Compound & Case & Method & Remark & Electron-impact ionization rate coefficient (Maxwellian electrons, kT = 2 eV) [m³/s] & Electron-impact ionization rate coefficient (Maxwellian electrons, kT = 3 eV) [m³/s] & Electron-impact ionization rate coefficient (Maxwellian electrons, kT = 5 eV) [m³/s] & Electron-impact ionization rate coefficient (Maxwellian electrons, kT = 10 eV) [m³/s] \\
\hline
gaseous Fe(chd)(CO)2 & name: dicarbonyl(1,3-cyclohexadiene)iron & binary-encounter-Bethe (BEB) theory on G0W0 levels//ωB97X-D3(BJ) & not checked against measurements; a ground state's spin is unsure & 9.6e-16 & 6.1e-15 & 3.5e-14 & 1.7e-13 \\